crystal & system & method & remark & greatest force pulling the departing fragment back [eV/Å] & rise of the leaving fragment at the point of greatest force pulling it back [angstrom] \\
\hline
rearranged form of amorphous HfO2 with F, then modified (added HF: 1.7 per nm²) & recoil ejection of HfF5 from the surface, kick along the outward normal to the group HfF5 as a whole with ligands that it shared with its neighbours, which has 1 Hf-O and 4 F-Hf bonds to the surface and whose Hf lies 1.84 Å below the highest atom, 1.19 nm² cell at 0 K, one trajectory after a recoil of 10.25 eV, the departing fragment being the kicked atoms with any ligands that hung on them, less any that have broken away & r2SCAN molecular dynamics & may be off, as the trajectory didn't conserve energy well; a learned potential made the glass & 6.11 & 0.60 \\